wurtzite Al0.75Sc0.25N with Y on 16.7% of the cation sites, (0001) film at +1% biaxial strain, one quasi-random Al28Sc12Y8N48 cell, uniform polarization reversal through the layered hexagonal structure by PBEsol -> spontaneous polarisation along c, taken as half the switched charge 89.9 μC cm⁻²
wz-GaN with a cation-site Sc concentration of 33.3%, ε = -3% (biaxial), (0001) film, Ga32Sc16N48 SQS supercell, collective wurtzite-to-wurtzite inversion via the layered-hexagonal geometry by PBEsol -> spontaneous polarisation along c, taken as half the switched charge 131.7 μC cm⁻²
wz-ZnO with a cation-site Mg concentration of 16.7%, ε = -1% (biaxial), (0001) film, Zn40Mg8O48 SQS supercell, collective wurtzite-to-wurtzite inversion via the layered-hexagonal geometry by LDA -> spontaneous polarisation along c, taken as half the switched charge 91.2 μC cm⁻²
wz-GaN with a cation-site Sc concentration of 41.7%, ε = -2% (biaxial), (0001) film, Ga28Sc20N48 SQS supercell, collective wurtzite-to-wurtzite inversion via the layered-hexagonal geometry by r2SCAN -> spontaneous polarisation along c, taken as half the switched charge 122.3 μC cm⁻²
wurtzite AlN with Sc on 16.7% of the cation sites, (0001) film at -3% biaxial strain, one quasi-random Al40Sc8N48 cell, uniform polarization reversal through the layered hexagonal structure by PBEsol -> spontaneous polarisation along c, taken as half the switched charge 139.2 μC cm⁻²
wz-GaN with a cation-site B concentration of 16.7%, ε = +1% (biaxial), (0001) film, Ga40B8N48 SQS supercell, collective wurtzite-to-wurtzite inversion via the layered-hexagonal geometry by PBEsol -> spontaneous polarisation along c, taken as half the switched charge 139.6 μC cm⁻²
wz-Al0.75Sc0.25N with a cation-site B concentration of 8.33%, ε = +1% (biaxial), (0001) film, Al32Sc12B4N48 SQS supercell, collective wurtzite-to-wurtzite inversion via the layered-hexagonal geometry by r2SCAN+rVV10 -> spontaneous polarisation along c, taken as half the switched charge 116.1 μC cm⁻², average relative displacement of anions and cations on polarization reversal 1.058 Å, average effective charge carried by an anion during switching -3.05 e
wz-AlN with a cation-site Y concentration of 16.7%, ε = -1% (biaxial), (0001) film, Al40Y8N48 SQS supercell, collective wurtzite-to-wurtzite inversion via the layered-hexagonal geometry by r2SCAN -> spontaneous polarisation along c, taken as half the switched charge 125.3 μC cm⁻²
wz-AlN with a cation-site Ga concentration of 8.33%, stress-free, single Al44Ga4N48 special quasirandom structure, collective polarization reversal through the hexagonal-BN-like intermediate by LDA -> spontaneous polarisation along c, taken as half the switched charge 136.5 μC cm⁻²
wurtzite-phase GaN, (0001) thin film, in-plane biaxial strain -3%, homogeneous ferroelectric switching along the path through the planar h-BN-like configuration by PBEsol -> spontaneous polarisation along c, taken as half the switched charge 146.5 μC cm⁻²
wz-GaN with a cation-site Gd concentration of 16.7%, ε = +1% (biaxial), (0001) film, Ga40Gd8N48 SQS supercell, collective wurtzite-to-wurtzite inversion via the layered-hexagonal geometry by PBEsol -> spontaneous polarisation along c, taken as half the switched charge 116.2 μC cm⁻²